Within r2SCAN, a film of Ca on AlGaAs2(001) is found to have an interface energy E_int of -2.74 J/m2.